- glassy Si–H (73 at.% Si and 27 at.% H, density 1.958 g/cm³): r²SCAN with HSE06's shift (remark: a learned potential made the glass; this method failed a lab check: refractive index) refractive index at 633 nm 3.465